Mg2SnGeO6 in R3, Si substituting for Ge, 1 in 4; PBE (remark: doubtful: it includes the strain energy of another functional's geometry); substitution energy E_sub: -2.82 eV
ordered In0.75Ga0.25As in R3m, no. 160, aluminum substitutional on gallium (Al_Ga), 1 of 4 replaced; PET-OMat-S (machine-learned potential); substitution energy E_sub: -0.28 eV
YScGaN3 in P3m1, Sn substituting for Ga, 1 in 4; LDA (remark: doubtful: it includes the strain energy of another functional's geometry); substitution energy E_sub: 0.97 eV
delta-tungsten mononitride, oxygen substitutional on nitrogen (O_N), 1 of 18 replaced; LAK (remark: doubtful: it includes the strain energy of another functional's geometry); substitution energy E_sub: -0.89 eV
ordered Zr0.5Ti0.5N in P4/mmm, no. 123, hafnium substitutional on titanium (Hf_Ti), 1 of 8 replaced; MACE-MPA-0 (machine-learned potential); substitution energy E_sub: -0.47 eV
Al7P2As5 in R3m, no. 160, germanium substitutional on arsenic (Ge_As) (site 4 of 5), 1 of 15 replaced; r2SCAN; substitution energy E_sub: 2.24 eV
galena (PbS) in Fm-3m, Te substituting for S, 1 in 16; PBE; substitution energy E_sub: 0.67 eV
CsAlH4 in Pnma, Co substituting for Al, 1 in 4; PBE; substitution energy E_sub: 0.77 eV
intermetallic AuGaAl in I-4m2, no. 119, indium substitutional on gallium (In_Ga), biaxial ε_∥ = +4.5% on (001), doping level 1/8; SCAN (remark: doubtful: it includes the strain energy of another functional's geometry); substitution energy E_sub: 0.13 eV
zirconium titanium silicide (Zr3Ti2Si3) in P63/mcm, no. 193, silver substitutional on titanium (Ag_Ti), 1 of 8 replaced; r2SCAN; substitution energy E_sub: 2.30 eV
lithium chromium oxide in C2/m, no. 12, fluorine substitutional on oxygen (F_O), 1 of 16 replaced; PBE; substitution energy E_sub: 1.01 eV
ordered In0.75Ga0.25Te0.5Se0.5 in P3m1, no. 156, chlorine substitutional on selenium (Cl_Se) (next to 3 Ga), 1 of 8 replaced; MACE-MPA-0 (machine-learned potential) (remark: doubtful: it includes the strain energy of another functional's geometry); substitution energy E_sub: -0.43 eV
ordered ZnSn0.5Si0.5O3 in R3, no. 146, silver substitutional on zinc (Ag_Zn) (3-fold site), 1 of 8 replaced; r2SCAN; substitution energy E_sub: 4.05 eV
ordered Al0.5In0.5 in P4/mmm, no. 123, lead substitutional on indium (Pb_In), 1 of 16 replaced; r2SCAN (remark: doubtful); substitution energy E_sub: 0.30 eV
tantalum tungsten selenide (TaWSe4) in P-3m1, no. 164, chlorine substitutional on selenium (Cl_Se) (site 4 of 4), 1 of 24 replaced; r2SCAN+D3(BJ); substitution energy E_sub: -0.95 eV
Cd2HgF6 in P-3m1, Cu substituting for Cd, 1 in 8; PBEsol; substitution energy E_sub: 2.83 eV
CFTS in Fmm2, no. 42, antimony substitutional on tin (Sb_Sn), 1 of 4 replaced; r2SCAN (remark: doubtful: it includes the strain energy of another functional's geometry); substitution energy E_sub: 1.25 eV
A15 Zr3Au in Pm-3n, no. 223, nickel substitutional on gold (Ni_Au), 1 of 8 replaced; PET-OMat-S (machine-learned potential); substitution energy E_sub: 1.17 eV
NiAl2 in P-3m1, Zn substituting for Al, 1 in 18; PET-OMAD-S (machine-learned potential); substitution energy E_sub: 0.33 eV
lanthanum neodymium hydride (LaNdH6) in R-3m, no. 166, strontium substitutional on neodymium (Sr_Nd), 1 of 4 replaced; PET-OMat-S (machine-learned potential); substitution energy E_sub: 0.81 eV
calcium nickel hydride (Ca2NiH4) in Cmmm, no. 65, lithium substitutional on calcium (Li_Ca), 1 of 8 replaced; PBEsol; substitution energy E_sub: 0.82 eV
scandium zinc indium oxide (Sc3Zn2InO8) in Cm, no. 8, titanium substitutional on scandium (Ti_Sc) (site 3 of 3), 1 of 6 replaced; PBE (remark: doubtful: it includes the strain energy of another functional's geometry); substitution energy E_sub: 1.43 eV
HfPN3 in Amm2, no. 38, germanium substitutional on phosphorus (Ge_P), 1 of 6 replaced; PBEsol; substitution energy E_sub: 1.95 eV
Ge2SbGaTe5 in P3m1, Zn substituting for Ga, 1 in 4; rev-vdW-DF2; substitution energy E_sub: 0.07 eV
ordered AlP0.75Sb0.25 in R3m, no. 160, iron substitutional on aluminum (Fe_Al) (site 4 of 4), 1 of 16 replaced; PBEsol; substitution energy E_sub: 1.99 eV
magnesium zinc oxide (Mg2Zn5O7) in R3m, no. 160, silver substitutional on zinc (Ag_Zn) (site 5 of 5), 1 of 15 replaced; AM05 (remark: doubtful: it includes the strain energy of another functional's geometry); substitution energy E_sub: 3.82 eV
tantalum niobium nitride (TaNbN) in P31m, no. 157, carbon substitutional on nitrogen (C_N) (site 1 of 2), 1 of 9 replaced; MACE-MPA-0 (machine-learned potential); substitution energy E_sub: 1.14 eV
AlB5N6 in Cm, no. 8, phosphorus substitutional on nitrogen (P_N) (site 3 of 6), 1 of 24 replaced; SevenNet-l3i5 (machine-learned potential); substitution energy E_sub: 3.31 eV
hafnium tantalum niobium nitride (HfTaNb4N6) in Pm, no. 6, carbon substitutional on nitrogen (C_N) (next to 1 Hf, 3 Nb and 2 Ta), 1 of 12 replaced; r2SCAN; substitution energy E_sub: 1.24 eV
lithium magnesium vanadium oxide (LiMgVO4) in Cmcm, no. 63, platinum substitutional on lithium (Pt_Li), 1 of 4 replaced; PBEsol; substitution energy E_sub: 5.90 eV
ordered W0.5Mo0.5N in P3m1, no. 156, sulfur substitutional on nitrogen (S_N) (site 3 of 4), 1 of 16 replaced; revPBE (remark: doubtful: it includes the strain energy of another functional's geometry); substitution energy E_sub: 2.04 eV
C15 Laves phase TaV2, titanium substitutional on tantalum (Ti_Ta), 1 of 8 replaced; SevenNet-0 (machine-learned potential); substitution energy E_sub: 0.30 eV